First-principles data

intermetallic Fe7Ga3 (C2/m, monoclinic); OFR2; total magnetic moment per atom 1.62 μ_B/atom
intermetallic CoCuAl (100) (P21/m, monoclinic), 7.7 Å thick film; DFT (PBEsol); total magnetic moment per atom 0.40 μ_B/atom
MnFeCoNi (P3m1), (11-20) surface, 6.1 Å film; DFT (r2SCAN); total magnetic moment per atom 2.40 μ_B/atom
NbV2Ga2, (001) film, about 10 Å thick ({110} on the underlying tetragonal axes); HSE12s; total magnetic moment per atom 0.71 μ_B/atom
ilmenite-type NaMnCl3; hybrid DFT (HSE06); total magnetic moment per atom 1.00 μ_B/atom
FeHgO (C2/m); mBEEF; total magnetic moment per atom 1.11 μ_B/atom
intermetallic CrMoPt6 (P-6m2, hexagonal); vdW-DF-C09; total magnetic moment per atom 0.34 μ_B/atom
erbium silver telluride ErAgTe2 (P-421m, tetragonal), (001) slab, 9.4 Å thick film; DFT (PBEsol); total magnetic moment per atom 0.69 μ_B/atom
intermetallic IrCo (I41/amd, tetragonal); DFT (PBEsol); total magnetic moment per atom 0.40 μ_B/atom
intermetallic TaCo2Ga (110) (Fm-3m, cubic), 8.3 Å thick film; MS-B86bl (remark: doubtful); total magnetic moment per atom 0.30 μ_B/atom
intermetallic ScTi2Fe3 (101) (P4/mmm, tetragonal), 11.2 Å thick film; DFT (PBEsol); total magnetic moment per atom 0.20 μ_B/atom
intermetallic PdFe4Ni2 (P-1, triclinic); DFT (PBEsol); total magnetic moment per atom 1.73 μ_B/atom
CoPt2Ni4 (C2/m), (110) surface, 10.0 Å film; DFT (PBEsol); total magnetic moment per atom 0.77 μ_B/atom
intermetallic NbFe4Pt5 (101) (P4/mmm, tetragonal), 10.8 Å thick film; MGGAC; total magnetic moment per atom 1.48 μ_B/atom
intermetallic PuZn2 (Fd-3m, cubic); PBEsol+SOC; total magnetic moment per atom 1.64 μ_B/atom
cobalt germanide Co3Ge2 (R-3m, rhombohedral), (10-11) slab, 4.2 Å thick film; DFT (LDA); total magnetic moment per atom 0.71 μ_B/atom